Calculated properties

Task: estimate the HSE result for substitutional N at the O site in amorphous InGaZnO4 (at an O site originally bonded to Ga at 1.89 Å, Zn at 2.07 Å, In at 2.13 Å, Zn at 2.15 Å) (remark: a learned potential made the glass; not checked against measurements, and a related check on crystals missed; a single hole may be bound too weakly; one site in one model).
Answer: (0/+1) defect level below the bottom of the conduction band 0.65 eV, (−1/0) defect level below the bottom of the conduction band 0.62 eV, (0/+1) defect level above the top of the valence band 1.83 eV and (−1/0) defect level above the top of the valence band 1.86 eV